DFT results

crystal, space group, case, functional, remark, result
manganese tetraboride (MnB₄), #71, +0.5% biaxial strain in the (001) plane, GGA-PBEsol, -, "density of states within about 0.2 eV of the Fermi level 0.157 states/eV per atom; spin polarisation near the Fermi level -13.34 %; largest spin moment on one atom 0.557 μB; energy relative to the unstrained cell 0.476 meV/atom; mean in-plane stress, positive in tension 3.317 GPa"
ordered YGa₀.₅Al₀.₅, #123, -, HSE06, -, density of states within about 0.2 eV of the Fermi level 0.262 states/eV per atom; mean Fermi velocity 6.986 10⁵ m/s
TiPd2, I4/mmm, +1.5% uniaxial strain along [100], LDA, -, density of states within about 0.2 eV of the Fermi level 0.665 states/eV per atom; mean Fermi velocity 3.349 10⁵ m/s
Au6InSn2, C2/m, -, BLYP, -, density of states within about 0.2 eV of the Fermi level 0.333 states/eV per atom
CaYAu2Sn2, P-3m1, on the lattice of CaYCu2Sn2, rev-vdW-DF2, -, density of states within about 0.2 eV of the Fermi level 0.484 states/eV per atom
Sr2Au2InGa5, C2, -, r²SCAN+SOC, -, density of states within about 0.2 eV of the Fermi level 0.361 states/eV per atom
WTaN₂, #187, -, optB88-vdW, -, density of states within about 0.2 eV of the Fermi level 0.435 states/eV per atom; mean Fermi velocity 5.229 10⁵ m/s
AlScCuSe₂Te₂, #5, -, WC, -, density of states within about 0.2 eV of the Fermi level 0.233 states/eV per atom
Fe3Ir, P4/mmm, -, GGA-PBEsol, -, density of states within about 0.2 eV of the Fermi level 0.762 states/eV per atom; mean Fermi velocity 3.130 10⁵ m/s; spin polarisation near the Fermi level 0.00 %; shear modulus (Hill average) 101.8 GPa; Young's modulus (Hill average) 265.6 GPa; elastic constant C11 397.0 GPa
NiSc₅Mg₄, #123, +2% uniaxial strain along [001], vdW-DF-C09, -, "density of states within about 0.2 eV of the Fermi level 1.019 states/eV per atom; energy relative to the unstrained cell 1.148 meV/atom; uniaxial stress, positive in tension 0.814 GPa"
Al₃AuIn₃Ge₂, #189, -1.2% biaxial strain in the (10-10) plane, r²SCAN, doubtful, density of states within about 0.2 eV of the Fermi level 0.317 states/eV per atom
WGaI6, F-43m, -, r²SCAN, -, density of states within about 0.2 eV of the Fermi level 0.929 states/eV per atom
Ba2GaSe, Cmcm, +4.5% shear strain between [100] and [001], GGA-PBEsol, -, density of states within about 0.2 eV of the Fermi level 0.731 states/eV per atom; energy relative to the unstrained cell 6.352 meV/atom; shear stress 1.296 GPa
TaMoSi2C4, P3m1, -, SCAN, -, density of states within about 0.2 eV of the Fermi level 0.398 states/eV per atom
Zn₂Os₄HfGe, #123, -, HSE06, -, density of states within about 0.2 eV of the Fermi level 0.659 states/eV per atom; shear modulus (Hill average) 110.5 GPa; Young's modulus (Hill average) 288.1 GPa; elastic constant C11 413.8 GPa; elastic constant C12 112.7 GPa; elastic constant C13 200.9 GPa
Ni₇Mn, #225, -, r²SCAN, -, density of states within about 0.2 eV of the Fermi level 0.899 states/eV per atom; spin polarisation near the Fermi level -69.55 %; largest spin moment on one atom 3.586 μB
copper iron sulfide (CuFeS₂), #82, +1.5% uniaxial strain along [001], optB88-vdW, -, density of states within about 0.2 eV of the Fermi level 0.282 states/eV per atom
Y₃GeN, #221, -, WC, -, density of states within about 0.2 eV of the Fermi level 0.554 states/eV per atom
SnTaTi₂, #131, +2% biaxial strain in the (001) plane, r²SCAN, -, "density of states within about 0.2 eV of the Fermi level 1.565 states/eV per atom; energy relative to the unstrained cell 11.72 meV/atom; mean in-plane stress, positive in tension 4.903 GPa"
PdPt2PTe, P21/m, -, rMS-RPBEl, -, density of states within about 0.2 eV of the Fermi level 0.421 states/eV per atom
Mg4PtRh, Cmmm, -, SCAN, -, density of states within about 0.2 eV of the Fermi level 0.225 states/eV per atom
InCo₂Ta, #123, -, v2-sregTM, -, density of states within about 0.2 eV of the Fermi level 0.322 states/eV per atom; mean Fermi velocity 3.978 10⁵ m/s; spin polarisation near the Fermi level 67.53 %; largest spin moment on one atom 1.054 μB
TaWIr3Co3, Amm2, -, r²SCAN, -, density of states within about 0.2 eV of the Fermi level 0.352 states/eV per atom; spin polarisation near the Fermi level -11.43 %; largest spin moment on one atom 1.300 μB
YCoGa5, P4/mmm, +0.75% biaxial strain in the (001) plane, r²SCAN, -, "density of states within about 0.2 eV of the Fermi level 0.255 states/eV per atom; energy relative to the unstrained cell 0.948 meV/atom; mean in-plane stress, positive in tension 1.399 GPa"